Within r2SCAN, fcc Rh(100) with one adsorbed N atom per cell (116 Å² surface cell) is found to have an average Rh-N bonding distance, added atoms to substrate atoms of 2.01 angstrom.